Calculated properties

When CsAgC2 [P42/mmc] is calculated with r²SCAN, the formation energy is 0.3 eV per atom.
When trigonal Hf$_3$S$_3$SeTe$_2$ [No. 157] is calculated with optB88-vdW, the formation energy is -1.5 eV per atom.
When cubic AgAu$_4$Sn [No. 216] is calculated with MACE-MPA-0 (machine-learned potential), the formation energy is 0.0 eV per atom.
When tetragonal Sr$_2$SeF$_2$ [No. 139] is calculated with PET-MAD-S 1.6 (machine-learned potential), the formation energy is -3.5 eV per atom.
When LuScS2BrCl [Pmm2] is calculated with rVV10, the formation energy is -2.2 eV per atom.
When orthorhombic LaIrPt [No. 74] is calculated with DFT-LDA, the formation energy is -0.9 eV per atom.
When Ca2AuB [R3m] is calculated with rev-vdW-DF2 (remark: doubtful: it includes the strain energy of another functional's geometry), the formation energy is -0.1 eV per atom.
We ran GGA-PBEsol on TlPbGaBr6 [P3] and found that its formation energy is -0.9 eV per atom.
We ran r2SCAN+D3(BJ) on trigonal ZnHg$_2$SeTe$_2$ [No. 156] and found that its formation energy is -0.3 eV per atom.
We ran r²SCAN on monoclinic MgZn$_5$S$_2$Te$_4$ [No. 8] and found that its formation energy is -0.8 eV per atom.
When tetragonal Ag$_2$Cu [No. 123] is calculated with GGA-PBEsol, the formation energy is 0.1 eV per atom.
When trigonal YGa$_4$AlP$_6$ [No. 156] is calculated with GGA-PBEsol, the formation energy is -0.5 eV per atom.
We ran PET-OMat-S (machine-learned potential) on hexagonal TiNiIn [No. 194] and found that its formation energy is -0.3 eV per atom.
When orthorhombic ReMoB$_2$ [No. 38] is calculated with GGA-PBEsol, the formation energy is -0.4 eV per atom.
We ran r²SCAN on triclinic Mo$_2$O$_2$IBr$_3$ [No. 1] (remark: doubtful: it includes the strain energy of another functional's geometry) and found that its formation energy is -1.2 eV per atom.
We ran r²SCAN on D019 MoIr$_3$ and found that its formation energy is -0.4 eV per atom.